Calculated properties

monoclinic lanthanum silver silicide La$_2$AgSi$_2$ in C2/m, No. 12 was studied in GGA-PBEsol, where its mean distance between the silver site and the 3 closest atoms equals 2.561 Å.